Nb₂TiSi₂ (P4/mbm, no. 127) | WC | density of states within about 0.4 eV of the Fermi level: 0.397 states/eV per atom
MgHg2S3 (Immm) | HSE | formation energy: -0.5 eV per atom
W3VC2Si2 (P3m1) | HSE | computed band gap: 0.0 eV
Ti₂Nb₂GeSi (P4mm, no. 99) | LDA | density of states within about 0.2 eV of the Fermi level: 0.625 states/eV per atom
Sc3NiCu2 (Cmmm), +3% biaxial strain in the (001) plane | r²SCAN (remark: without LO-TO splitting) | highest zone-center phonon frequency: 223 cm⁻¹
Sn₂Cd₂S₃Se (R3m, no. 160) | optB88-vdW | elastic constant C33: 84.13 GPa | elastic constant C44: 29.43 GPa | Poisson's ratio (Hill average): 0.304 | longitudinal speed of sound in a polycrystal: 4.103 km/s | transverse speed of sound in a polycrystal: 2.177 km/s | elastic Debye temperature: 250.4 K
MgAuCsTe₂ (Cmme, no. 67), under biaxial strain of -1.5% in the (010) plane | r²SCAN | energy relative to the unstrained cell: 1.462 meV/atom | mean in-plane stress, positive in tension: -0.436 GPa
alpha′-Ga₂S₃ (Cc, no. 9) | r²SCAN | static dielectric constant: 9 [observed: Ga2S3 (γ, F-43m): static permittivity = 7.5 (298 K, infrared reflectivity)]
MnMo₂Re (F4̄3m, no. 216) | MACE-MPA-0 (machine-learned potential) (remark: not the ground state) | volume: 15 Å³ per atom
SnAg₂Au₂Sb (I4mm, no. 107), in the Au₂Cu₂SnSb lattice | r²SCAN | mean distance to the nearest neighbour: 2.620 Å | mean distance from the Ag site to its 12 nearest neighbours: 2.857 Å
Cu₃ScY₂ (P4/mmm, no. 123) | HSE | density of states within about 0.2 eV of the Fermi level: 0.491 states/eV per atom
BaCaSnO4 (Cmcm) | TASK | computed band gap: 4.4 eV
PdIn (Pm-3m) | PET-OMAD-S (machine-learned potential) | volume: 17 Å³ per atom
Na4SrP2 (R-3m) | r²SCAN | formation energy: -0.7 eV per atom
HfBa₆O₈ (Fm3̄m, no. 225) | DSH+SOC | computed band gap: 5.2 eV
Au₂Tl₂Se₃S (Amm2, no. 38), uniaxial strain ε = -1.2% along [010] | HISS | volume: 27 Å³ per atom
SnZn₂CdSr (Imm2, no. 44) | PET-MAD-S 1.6 (machine-learned potential) | shear modulus (Hill average): 21.84 GPa | Young's modulus (Hill average): 56.84 GPa | Poisson's ratio (Hill average): 0.301 | longitudinal speed of sound in a polycrystal: 3.480 km/s | transverse speed of sound in a polycrystal: 1.855 km/s | elastic Debye temperature: 215.3 K
Li₂NaH₃I₂ClBr₃ (P1, no. 1) | GGA-PBEsol | bulk modulus: 10 GPa
Cs5AuO2Te (P4/mmm) | GAM | elastic constant C33: 35.85 GPa | elastic constant C44: 4.15 GPa | Poisson's ratio (Hill average): 0.328 | longitudinal speed of sound in a polycrystal: 2.373 km/s | transverse speed of sound in a polycrystal: 1.201 km/s | elastic Debye temperature: 115.0 K
TiZrBi (I4/mmm) | PET-OMat-S (machine-learned potential) | volume: 23 Å³ per atom
CaScAs (P4/nmm) | GGA-PBEsol | elastic constant C33: 109.8 GPa | elastic constant C44: 40.96 GPa | Drude plasma energy (mean over directions): 2.158 eV | Drude plasma energy (in the basal plane): 2.159 eV | Drude plasma energy (along c): 2.155 eV | resistivity times mean free path, ρλ (mean over directions): 23.16 10⁻¹⁶ Ω m²
NiSrSi (P4/nmm, no. 129) | r²SCAN | lowest optical phonon at the zone centre (negative if imaginary): 84.20 cm⁻¹
NiMoTi₂ (P4/mmm, no. 123) | r²SCAN | density of states within about 0.2 eV of the Fermi level: 0.871 states/eV per atom | mean Fermi velocity: 3.185 10⁵ m/s
ZnCuBa₄ (P4/mmm, no. 123) | GGA-PBEsol | formation energy: 0.0 eV per atom
Sn₆Si₃Ge (R3m, no. 160) | PBE0 | volume: 29 Å³ per atom
CdSn₄Se₅ (I4, no. 79), in the Sn₄GeSe₅ lattice | WC | density of states within about 0.2 eV of the Fermi level: 0.064 states/eV per atom
CdMg₇O₈ (Pmmm, no. 47), in the Mg₇ZnO₈ lattice | revTPSS | computed smallest direct gap: 3.943 eV
ZnRu₆Si (P4/mmm, no. 123) | HISS | volume: 13 Å³ per atom
CdCsAs (P4/nmm, no. 129) | r²SCAN | hole mass (harmonic mean over directions): 0.464 m_e
B₄PAsSb₂ (Amm2, no. 38), under biaxial strain of +0.75% in the (010) plane | B3LYP (remark: doubtful: the k-points may have missed a band edge, or a crossing of bands) | computed band gap: 2.0 eV
SnPdLa (P6₃/mmc, no. 194) | HSE | elastic Debye temperature: 233.0 K
GaLi₃ (Fm3̄m, no. 225), -3.6% biaxial (110) strain at constant perpendicular cell length | HSEsol | lowest optical phonon at the zone centre (negative if imaginary): 223.3 cm⁻¹